[LAK on r2SCAN geometries] amorphous oxide with a metal composition of In:Ga:Zn = 1:1:2, In atom (bonded to 6 O; 3.99 Å from the defect) at an O vacancy (charge 0; the missing O was bonded to 1 Ga and 3 Zn; nearest metals Ga at 1.4 Å, Zn at 1.7 Å, Zn at 2.0 Å, Zn at 2.2 Å and In at 2.9 Å) (remark: such values missed their lab check, which had only other elements; a learned potential made the glass): quadrupole coupling C_Q of ¹¹⁵In = -125 MHz
[ωB97M-V//ωB97X-D3(BJ)] gaseous WF5(OtBu), name: (tert-butoxo)pentafluorotungsten: C 2p share of the orbital emptied by vertical ionization = 42 %, O 2p share of the orbital emptied by vertical ionization = 35 %, F 2p share of the orbital emptied by vertical ionization = 8 %, H 1s share of the orbital emptied by vertical ionization = 8 %, root-mean-square radius of the orbital emptied by vertical ionization = 1.9 Å
[r2SCAN on r2SCAN+rVV10 geometries] clean RuAl(110), Br atom (bonded to H, and to Ru of the surface) of intact adsorbed HBr, θ = 1.00 nm⁻² (remark: at best metastable, as a reacted form is lower): Bader charge of Br (ground state) = -0.11 e, Bader charge of Br (with the core hole, counting its charge) = 0.22 e, adsorbate's gain of Bader electrons with the core hole (which overstates the charge transfer) = 0.66
[ωB97M-V//ωB97X-D3(BJ)] gas-phase abstraction Ru(dmpd)2 + OH → Ru(CH3C(CH2)CHC(CH2)CH2)(dmpd) + H2O, dmpd: 2,4-dimethylpentadienyl (remark: this method missed its lab check on activation energies): activation enthalpy at 298 K (from separated reactants, doublet path) = -23.6 kJ/mol